DFT results

Ag8GeS6 [Pmn21, no. 31] was studied in r2SCAN, where its effective electron mass in the b direction equals 0.14 mₑ, its me* along c equals 0.14 mₑ and its electron effective mass along a equals 0.16 mₑ.
KCuThSeS2 [Cmcm] was studied in r²SCAN+rVV10, where its electron effective mass along a equals 0.81 mₑ, its effective electron mass in the b direction equals 1.4 mₑ and its me* along c equals 1.9 mₑ.
Lu2SeS2 [Immm] was studied in r²SCAN+rVV10, where its electron effective mass along a equals 0.20 mₑ, its me* along c equals 0.53 mₑ and its effective electron mass in the b direction equals 1.2 mₑ.
Within r2SCAN, NaSr2ReN4 [P21/m, no. 11] is found to have an effective electron mass in the b direction of 0.76 mₑ, a me* (15° from [10−1]) of 0.78 mₑ and an electron effective mass at 20° from the normal to the bc plane of 2.3 mₑ.
C4H6CdClN3O3S [P-1, no. 2] was studied in r²SCAN+rVV10, where its effective electron mass at 17° to the ab-plane normal equals 1.7 mₑ, its me* at 22° from a equals 3.9 mₑ and its effective electron mass along a direction 18° from [010] equals 9.4 mₑ.
Within r²SCAN+rVV10, BaCuAsSe3 [P21/m] is found to have an effective electron mass in the b direction of 0.13 mₑ, a me* at 8° from a of 0.51 mₑ and an effective electron mass at 8° to the ab-plane normal of 5.5 mₑ.
Sr3PdAs2 [Pnma] was studied in r²SCAN+rVV10, where its effective electron mass in the b direction equals 0.30 mₑ, its me* along c equals 0.46 mₑ and its electron effective mass along a equals 0.80 mₑ.
Within r²SCAN+rVV10, LiHgOCl [Pmma] is found to have an electron effective mass along a of 0.46 mₑ, a me* along c of 0.55 mₑ and an effective electron mass in the b direction of 0.97 mₑ.
Within r2SCAN, Li2PbGeS4 [I-42m, no. 121] is found to have a me* (∥ ab) of 0.44 mₑ and a me* along c of 0.54 mₑ.
Within r2SCAN, RbCuH2F8 [C2/m, no. 12] is found to have an effective electron mass in the b direction of 5.0 mₑ and an electron effective mass along a of 8.4 mₑ.
Within r2SCAN, Cu2O(SeO3) [P21/c] is found to have an effective electron mass in the b direction of 3.2 mₑ, a me* at 4° from a of 4.5 mₑ and an effective electron mass at 4° to the ab-plane normal of 18 mₑ.
Cs3W2NCl10 [I4/mmm] was studied in r²SCAN+U+rVV10, where its me* (∥ ab) equals 1.6 mₑ.
CrPaTiO6 [P-31c, no. 163] was studied in r²SCAN+U, where its me* (∥ ab) equals 3.0 mₑ and its me* along c equals 3.0 mₑ.
Within r2SCAN, CdHf2TeO8 [Cmmm, no. 65] is found to have an electron effective mass along a of 0.38 mₑ, an effective electron mass in the b direction of 0.58 mₑ and a me* along c of 2.8 mₑ.
La2Si2O7 [P1, no. 1] was studied in r2SCAN, where its effective electron mass at 28° to the ab-plane normal equals 2.7 mₑ, its me* at 2° from a equals 13 mₑ and its effective electron mass along a direction 28° from [010] equals 16 mₑ.
Within r2SCAN, NaCuF3 [P21/c, no. 14] is found to have an effective electron mass at 2° to the ab-plane normal of 3.9 mₑ, an effective electron mass in the b direction of 7.2 mₑ and a me* at 2° from a of 16 mₑ.
BaCaCuO3 [C2/m, no. 12] was studied in r2SCAN, where its effective electron mass in the b direction equals 0.70 mₑ and its electron effective mass perpendicular to the bc plane equals 5.9 mₑ.
Ruddlesden–Popper Cs2SnI4 was studied in r²SCAN+rVV10, where its me* (∥ ab) equals 0.14 mₑ and its me* along c equals 11 mₑ.
TiGeO4 [I-4m2, no. 119] was studied in r2SCAN, where its me* (∥ ab) equals 0.80 mₑ.
Within r²SCAN+U, KMnF6 [P-1, no. 2] is found to have an electron effective mass at 9° from the normal to the bc plane of 1.8 mₑ and an effective electron mass along a direction 2° from [010] of 3.5 mₑ.
W3MoTe2Se6 [P-6m2, no. 187] was studied in r²SCAN+rVV10, where its me* (∥ ab) equals 0.51 mₑ.
Within r²SCAN+rVV10, C12H21ClN2O [P-1, no. 2] is found to have a me* (22° from [1−11]) of 6.4 mₑ and a me* (19° from [1−1−1]) of 19 mₑ.
C30H38S12 [P-1] was studied in r²SCAN+rVV10, where its me* (3° from [1−10]) equals 0.94 mₑ and its me* at 24° from a equals 30 mₑ.
Na2TiO2S [C2/c] was studied in r2SCAN, where its effective electron mass at 19° to the ab-plane normal equals 1.4 mₑ, its me* at 19° from a equals 5.8 mₑ and its effective electron mass in the b direction equals 7.0 mₑ.